First-principles data

Q: What does r²SCAN give for Hf2MnAl3 (11-20) (space group #166)?
A: The surface energy is 1.94 J/m2.

Task: estimate the r²SCAN result for Si2O3Se (011) (space group #46).
Answer: surface energy 0.98 J/m2

Q: What does r²SCAN give for HfCo3 (11-26) (space group #166)?
A: The surface energy is 2.40 J/m2.

Q: What does r²SCAN give for the (100) surface of LiBe4H5(BH4)4 (space group P-4)?
A: The surface energy is 0.31 J/m2.

Task: estimate the r²SCAN+rVV10 result for HgSe (011) (space group #62).
Answer: surface energy 0.29 J/m2

Task: estimate the r²SCAN result for Li2Hf2IrPtAlSn (101) (space group #24).
Answer: surface energy 1.80 J/m2

Q: What does r²SCAN give for InCrO3 (0001) (space group #161) (remark: may be polar)?
A: The surface energy is 1.69 J/m2.

Q: What does r²SCAN+rVV10 give for the (0001) surface of Lu3RhO6 (space group R-3) (remark: perhaps lowered by a distortion)?
A: The surface energy is 1.75 J/m2.

Task: estimate the r²SCAN result for Lu2Fe3Co4B3 (0001) (space group #191).
Answer: surface energy 2.29 J/m2

Q: What does r²SCAN give for MnZn2 (105) (space group #139)?
A: The surface energy is 1.25 J/m2.

Q: What does r²SCAN give for MnSi (100) (space group #14)?
A: The surface energy is 1.48 J/m2.

Task: estimate the r²SCAN+rVV10 result for GdBrCl (10-13) (space group #186) (remark: may be polar).
Answer: surface energy 0.55 J/m2

Task: estimate the GGA-PBEsol result for NiRh4In3 (100) (space group #229).
Answer: surface energy 2.01 J/m2

Q: What does r²SCAN give for BaSr5TiRu3SbO18 (10-17) (space group #146) (remark: may be polar)?
A: The surface energy is 0.97 J/m2.

Task: estimate the r²SCAN result for BaSrYCu4O8 (115) (space group #38).
Answer: surface energy 1.00 J/m2

Task: estimate the r²SCAN result for the (112) surface of FeGa (space group P4/mmm).
Answer: surface energy 1.40 J/m2

Q: What does r²SCAN give for Mn2Pd2B (112) (space group #123)?
A: The surface energy is 1.06 J/m2.

Task: estimate the r²SCAN result for NbV2C (010) (space group #63).
Answer: surface energy 2.83 J/m2

Task: estimate the r²SCAN result for FeNi2Pt2 (111) (space group #83).
Answer: surface energy 2.09 J/m2

Task: estimate the r²SCAN result for LiFeSe2 (11-20) (space group #156).
Answer: surface energy 0.28 J/m2

Q: What does r²SCAN give for BeWN2 (010) (space group #58)?
A: The surface energy is 1.57 J/m2.

Q: What does r²SCAN+rVV10 give for wurtzite-derived Mg2SbN3 (001) (space group #36) (remark: may be polar)?
A: The surface energy is 1.84 J/m2.

Q: What does r²SCAN give for the (001) surface of SnGe (space group Pmma)?
A: The surface energy is 0.74 J/m2.

Task: estimate the r²SCAN result for NaCrTe2 (10-11) (space group #186) (remark: may be polar).
Answer: surface energy 0.52 J/m2